First-principles data

AlInO3 [R32], substitutional tin impurity at the indium site (Sn_In), 1 in 8 | optB88-vdW (remark: doubtful: it includes the strain energy of another functional's geometry) | substitution energy E_sub 1.5 eV
AlGa4P5 [Cm], substitutional arsenic impurity at the phosphorus site (As_P) (site 4 of 5), 1 in 15 | DFT-LDA | substitution energy E_sub 0.3 eV
HgBa2CuO4 [P4/mmm], Bi substituting for Hg, 1 in 4 | DFT (r2SCAN) (remark: doubtful: it includes the strain energy of another functional's geometry) | substitution energy E_sub 0.2 eV
Cu2LaSi2 [I4/mmm], substitutional arsenic impurity at the silicon site (As_Si), 1 in 10 | DFT (r2SCAN) | substitution energy E_sub -0.6 eV
Al2MgSiO6 [P-3m1], substitutional gold impurity at the magnesium site (Au_Mg), 1 in 4 | MACE-MPA-0+D3(BJ) (machine-learned potential) | substitution energy E_sub 7.8 eV
YC2 [Immm], substitutional titanium impurity at the yttrium site (Ti_Y), under +1% of biaxial strain in the (100) plane, 1 in 8 | PET-OMat-S (machine-learned potential) | substitution energy E_sub 2.0 eV
PdPtSi2 [P21/m], substitutional germanium impurity at the silicon site (Ge_Si) (site 1 of 2), under -3% of biaxial strain in the (010) plane (on the ordered crystal's own axes), 1 in 16 | PET-OMAD-S (machine-learned potential) | substitution energy E_sub 0.4 eV
BiSbTe3, substitutional tin impurity at the bismuth site (Sn_Bi) in a sheet, 1 in 4 | PBE+D3 (remark: doubtful: it includes the strain energy of another functional's geometry) | substitution energy E_sub 0.2 eV
InTi2N3 [P-3m1], substitutional sulfur impurity at the nitrogen site (S_N) (next to 3 In and 3 Ti), 1 in 12 | DFT (PBE) (remark: doubtful: it includes the strain energy of another functional's geometry) | substitution energy E_sub 1.5 eV
In2NSb [P-4m2], substitutional arsenic impurity at the nitrogen site (As_N), 1 in 8 | PET-MAD-S 1.6 (machine-learned potential) | substitution energy E_sub -1.6 eV
CuSc2S3Se [P-6m2], substitutional arsenic impurity at the selenium site (As_Se), 1 in 4 | PET-OMat-S (machine-learned potential) (remark: doubtful: it includes the strain energy of another functional's geometry) | substitution energy E_sub 1.6 eV
SnFe2PbO6 [R3], substitutional bismuth impurity at the lead site (Bi_Pb), 1 in 4 | DFT (PBEsol) (remark: doubtful) | substitution energy E_sub -0.1 eV
kesterite ZnCu2SiSe4, substitutional aluminum impurity at the zinc site (Al_Zn), 1 in 4 | DFT (r2SCAN) | substitution energy E_sub 1.1 eV
HfSnS2Se2 [P3m1], Fe substituting for Sn, 1 in 4 | MACE-MPA-0 (machine-learned potential) (remark: doubtful: it includes the strain energy of another functional's geometry) | substitution energy E_sub 0.3 eV
galena (PbS), substitutional selenium impurity at the sulfur site (Se_S), 1 in 16 | PET-OMAD-S (machine-learned potential) | substitution energy E_sub 0.1 eV
wurtzite AlAs [P63mc], Se substituting for As, 1 in 18 | PET-OMAD-S+D3(BJ) (machine-learned potential) | substitution energy E_sub -0.6 eV
Sc2GaN3 [P-3m1], substitutional cadmium impurity at the gallium site (Cd_Ga), 1 in 4 | MACE-MPA-0 (machine-learned potential) | substitution energy E_sub 2.3 eV
Sn2S2SeTe [P1], substitutional arsenic impurity at the sulfur site (As_S) (site 4 of 4), 1 in 8 | rVV10 | substitution energy E_sub 0.9 eV
AlGa2As2Sb [P3m1], substitutional tin impurity at the aluminum site (Sn_Al), 1 in 4 | SCAN (remark: doubtful: it includes the strain energy of another functional's geometry) | substitution energy E_sub 1.5 eV
Ge3Si2C [Cm], Ga substituting for Ge (next to 1 C), 1 in 18 | DFT (PBE) (remark: doubtful: it includes the strain energy of another functional's geometry) | substitution energy E_sub -0.3 eV
Mo2SeTe3 [P3m1], substitutional arsenic impurity at the selenium site (As_Se), 1 in 4 | PET-OMat-S (machine-learned potential) (remark: doubtful: it includes the strain energy of another functional's geometry) | substitution energy E_sub 1.1 eV
Ga3Te4 [I41/amd], Sn substituting for Ga (6-fold site), 1 in 12 | DFT (PBEsol) | substitution energy E_sub 0.1 eV
Bi2Pt2ScLu [R3m], substitutional zinc impurity at the platinum site (Zn_Pt) (next to 4 Bi, 3 Lu and 1 Sc), 1 in 8 | MACE-MPA-0 (machine-learned potential) | substitution energy E_sub 2.6 eV
Ga2In2SSe3 [P3m1], substitutional germanium impurity at the gallium site (Ge_Ga) (next to 1 Ga and 3 Se), 1 in 8 | PBE+D3(BJ) | substitution energy E_sub 1.4 eV